crystal, case, functional, remark, result
decomposition of adsorbed Mo(NH)(CO) to adsorbed Mo(NH) and CO over the Mo/N-terminated (001) surface of β-Mo2N, -, harmonic transition-state theory on r2SCAN+rVV10//rev-vdW-DF2, the same calculation in rev-vdW-DF2 missed its lab check on barriers; the program warned about an electronic state; an earlier saddle may be higher, log10 of the backward rate constant in site⁻¹ s⁻¹ at 300 °C and unit coverages 11.2
surface reaction Al(CH3)3F_ads → Al(CH3)3_ads + F_ads on single-crystal W(110), -, harmonic transition-state theory on r2SCAN+rVV10//rev-vdW-DF2, "the same calculation in rev-vdW-DF2 missed its lab check on barriers; only an estimate, as no saddle converged", log10 of the backward rate constant in site⁻¹ s⁻¹ at 300 °C and unit coverages 10.7
*AlFI → *AlI + *F on the Al/Rh-terminated RhAl(110) facet, -, harmonic transition-state theory on optB88-vdW//rev-vdW-DF2, the same calculation in rev-vdW-DF2 missed its lab check on barriers, log10 of the backward rate constant in site⁻¹ s⁻¹ at 300 °C and unit coverages 10.9
the reaction P2* → 2 P* on Si-terminated NbSi2(10-12), -, harmonic transition-state theory on rev-vdW-DF2, this method missed its lab check on barriers, log10 of the backward rate constant in site⁻¹ s⁻¹ at 300 °C and unit coverages 5.2
Langmuir–Hinshelwood step BH3* + Cl* → BH2* + HCl* on the (110) surface of Mo precovered with 5.3 Cl per nm², 1.12 nm² cell, harmonic transition-state theory on rev-vdW-DF2, "this method missed its lab check on clean surfaces' barriers; the layer rearranges into a higher form than its reference, and a lower one may exist; an adsorbed state may be short-lived", log10 of the backward rate constant in site⁻¹ s⁻¹ at 300 °C and unit coverages 9.8
surface reaction SiCl2I* → SiCl2* + I* on the Ni-terminated δ-Ni2Si(100) surface (axes b < a < c), -, harmonic transition-state theory on rev-vdW-DF2, this method missed its lab check on barriers, log10 of the backward rate constant in site⁻¹ s⁻¹ at 300 °C and unit coverages 7.1
the reaction Ti(CH3)CpCl2* → TiCpCl2* + CH3* on Al-terminated Al3Ti(110), -, harmonic transition-state theory on r2SCAN+rVV10//rev-vdW-DF2, "the same calculation in rev-vdW-DF2 missed its lab check on barriers; may include the slab's own magnetism; the barrier may be far too high, as the path may not begin at the reactant's lowest pose; only an estimate, as no saddle converged", log10 of the backward rate constant in site⁻¹ s⁻¹ at 300 °C and unit coverages 0.1
HCHO* → HCO* + H* on the Sc/Si-terminated ScSi(010) surface (lattice constants c < a < b), -, harmonic transition-state theory on rev-vdW-DF2, this method missed its lab check on barriers; the program warned about an electronic state, log10 of the backward rate constant in site⁻¹ s⁻¹ at 300 °C and unit coverages 6.2
reaction CH* → C* + H* on Si-terminated HfSi(210) (axes b < c < a), -, harmonic transition-state theory on rev-vdW-DF2, this method missed its lab check on barriers; the surface itself rearranges, log10 of the backward rate constant in site⁻¹ s⁻¹ at 300 °C and unit coverages 7.1
reaction 2 NH* → NH2* + N* on Hf/N-terminated HfN(100), -, harmonic transition-state theory on optB88-vdW//rev-vdW-DF2, the same calculation in rev-vdW-DF2 missed its lab check on barriers; the program warned about an electronic state, log10 of the backward rate constant in site⁻¹ s⁻¹ at 300 °C and unit coverages 10.5
the reaction Al(N(CH3)2)(CH3)2* → Al(N(CH3)2)(CH3)* + CH3* on Al-terminated γ-TiAl(110), -, harmonic transition-state theory on rev-vdW-DF2, this method missed its lab check on barriers; no saddle was found on the path, log10 of the backward rate constant in site⁻¹ s⁻¹ at 300 °C and unit coverages 10.5; common logarithm of the reaction probability per molecule striking the surface from the gas at 300 °C 0.0
SiCl2F2* → SiClF2* + Cl* on the Si-terminated C54-TiSi2(111) surface, -, harmonic transition-state theory on RPBE//rev-vdW-DF2, -, log10 of the backward rate constant in site⁻¹ s⁻¹ at 300 °C and unit coverages 3.2; common logarithm of the reaction probability per molecule striking the surface from the gas at 300 °C -13.3
decomposition of adsorbed CHCC to adsorbed CH and adsorbed C2 on Al-terminated θ-CuAl2(001), -, harmonic transition-state theory on r2SCAN+rVV10//rev-vdW-DF2, the same calculation in rev-vdW-DF2 missed its lab check on barriers, log10 of the backward rate constant in site⁻¹ s⁻¹ at 300 °C and unit coverages 1.4
elementary step Si2H6* → SiH3SiH2* + H* on the Si-terminated (011) surface of IrSi (axes b < a < c), -, harmonic transition-state theory on r2SCAN+rVV10//rev-vdW-DF2, the same calculation in rev-vdW-DF2 missed its lab check on barriers; an adsorbate has partly split; it probably has a faster way to split, log10 of the backward rate constant in site⁻¹ s⁻¹ at 300 °C and unit coverages -9.1
reaction of adsorbed hfac with adsorbed CH3CH2OH to give adsorbed Hhfac and adsorbed CH3CH2O on Ru(0001), "Hhfac: hexafluoroacetylacetone (enol), hfac: hexafluoroacetylacetonate", harmonic transition-state theory on r2SCAN+rVV10//rev-vdW-DF2, the same calculation in rev-vdW-DF2 missed its lab check on barriers; no saddle was found on the path, log10 of the backward rate constant in site⁻¹ s⁻¹ at 300 °C and unit coverages 10.2
splitting of SiClN(CH3)2* into N(CH3)2* and SiCl* on the tetragonal MoSi2(112) surface with silicon as the outermost layer, -, harmonic transition-state theory on optB88-vdW//rev-vdW-DF2, the same calculation in rev-vdW-DF2 missed its lab check on barriers; the surface itself rearranges, log10 of the backward rate constant in site⁻¹ s⁻¹ at 300 °C and unit coverages 10.3
dissociation of Al(acac)(CH3)2* into Al(CH3)2* and acac* on Al/Co-terminated CoAl(110), acac: acetylacetonate, harmonic transition-state theory on RPBE//rev-vdW-DF2, "the program warned about an electronic state; only an estimate, as no saddle converged", log10 of the backward rate constant in site⁻¹ s⁻¹ at 300 °C and unit coverages 7.1; common logarithm of the reaction probability per molecule striking the surface from the gas at 300 °C -19.2
"H atom transfer from adsorbed CHOH to the Si-terminated (112) surface of tetragonal WSi2, leaving COH*", -, harmonic transition-state theory on optB88-vdW//rev-vdW-DF2, the same calculation in rev-vdW-DF2 missed its lab check on barriers, log10 of the backward rate constant in site⁻¹ s⁻¹ at 300 °C and unit coverages 3.1
the reaction cyclo[CH2CH2CH2CH2CH2]* → cyclo[CH2CH2CH2CH2CH]* + H* on Co(0001), -, harmonic transition-state theory on RPBE//rev-vdW-DF2, -, log10 of the backward rate constant in site⁻¹ s⁻¹ at 300 °C and unit coverages 9.2; common logarithm of the reaction probability per molecule striking the surface from the gas at 300 °C -15.6
Si2H6_ads → SiH3SiH2_ads + H_ads on silicon-terminated NiSi2(111), -, harmonic transition-state theory on RPBE//rev-vdW-DF2, -, log10 of the backward rate constant in site⁻¹ s⁻¹ at 300 °C and unit coverages 1.4; common logarithm of the reaction probability per molecule striking the surface from the gas at 300 °C -10.4
HCN_ads → CH_ads + N_ads on silicon-terminated TaSi2(10-12), -, harmonic transition-state theory on rev-vdW-DF2, this method missed its lab check on barriers; the surface itself rearranges, log10 of the backward rate constant in site⁻¹ s⁻¹ at 300 °C and unit coverages -3.0
reaction I2* → 2 I* on N-terminated ε-TaN(10-11), -, harmonic transition-state theory on optB88-vdW//rev-vdW-DF2, "the same calculation in rev-vdW-DF2 missed its lab check on barriers; no saddle, as the path falls straight to the products; a reactant or product has no intact minimum", log10 of the backward rate constant in site⁻¹ s⁻¹ at 300 °C and unit coverages -12.3
dissociation step *Al(CH3)3F → *Al(CH3)2F + *CH3 on the (110) facet of IrAl terminated by both Al and Ir, -, harmonic transition-state theory on r2SCAN+rVV10//rev-vdW-DF2, the same calculation in rev-vdW-DF2 missed its lab check on barriers; no saddle was found on the path, log10 of the backward rate constant in site⁻¹ s⁻¹ at 300 °C and unit coverages 8.0
SiH3SiH2* → SiH3* + SiH2* step on ruthenium/silicon-terminated CsCl-type RuSi(110), -, harmonic transition-state theory on RPBE//rev-vdW-DF2, -, log10 of the backward rate constant in site⁻¹ s⁻¹ at 300 °C and unit coverages 7.3
Co/Si-terminated CoSi(100): SiI3OC(CH3)(CHC(CH3)(O))* -> acac* + SiI3*, acac: acetylacetonate, harmonic transition-state theory on optB88-vdW//rev-vdW-DF2, "the same calculation in rev-vdW-DF2 missed its lab check on barriers; only an estimate, as no saddle converged; further bonds break past the saddle", log10 of the backward rate constant in site⁻¹ s⁻¹ at 300 °C and unit coverages -1.7; common logarithm of the reaction probability per molecule striking the surface from the gas at 300 °C 0.0
Mo(CO)5(ads) → Mo(CO)4(ads) + CO(ads) on Mo3Si(110) with Si termination, -, harmonic transition-state theory on rev-vdW-DF2, this method missed its lab check on barriers; the saddle is mainly another motion than the bond's breaking, log10 of the backward rate constant in site⁻¹ s⁻¹ at 300 °C and unit coverages 2.0
the reaction HCOOH* + F* → HCOO* + HF* on Ir(111), -, harmonic transition-state theory on optB88-vdW//rev-vdW-DF2, the same calculation in rev-vdW-DF2 missed its lab check on barriers, log10 of the backward rate constant in site⁻¹ s⁻¹ at 300 °C and unit coverages 7.3
bimolecular surface step on Al/Ni-terminated NiAl(110) that takes Ni(tmeda)Cl2* + AlCl3* to Ni(tmeda)Cl* + AlCl4*, tmeda: tetramethylethylenediamine, harmonic transition-state theory on RPBE//rev-vdW-DF2, "the path may rise further; only an estimate, as no saddle converged; further bonds break past the saddle", log10 of the backward rate constant in site⁻¹ s⁻¹ at 300 °C and unit coverages 1.5
surface reaction H2O* + Cl* → HCl* + OH* on the Si-terminated CoSi2(111) surface, -, harmonic transition-state theory on rev-vdW-DF2, this method missed its lab check on barriers; no saddle was found on the path, log10 of the backward rate constant in site⁻¹ s⁻¹ at 300 °C and unit coverages 13.1
"NO(ad) → N(ad) + O(ad) on PtSi(011) (Si termination, b < a < c)", -, harmonic transition-state theory on RPBE//rev-vdW-DF2, the surface itself rearranges, log10 of the backward rate constant in site⁻¹ s⁻¹ at 300 °C and unit coverages -5.2
surface reaction Ta(CH3)3Cl2(ads) + AlH3(ads) → Ta(CH3)3Cl(ads) + AlH3Cl(ads) on Al-terminated Al3Ta(110), -, harmonic transition-state theory on r2SCAN+rVV10//rev-vdW-DF2, "the same calculation in rev-vdW-DF2 missed its lab check on barriers; a lower path, on which other bonds change too, may exist", log10 of the backward rate constant in site⁻¹ s⁻¹ at 300 °C and unit coverages -10.2
the reaction Ti(NH3)Cl4* → Ti(NH3)Cl3* + Cl* on N/Ti-terminated TiN(100), -, harmonic transition-state theory on rev-vdW-DF2, this method missed its lab check on barriers; a lower minimum than the products' lies just after the saddle, log10 of the backward rate constant in site⁻¹ s⁻¹ at 300 °C and unit coverages 10.3